At the HSE level, a (100)-oriented surface of strontium peroxide (Immm, no. 71) (18.9 Å film) shows an ionization energy of 4.21 eV.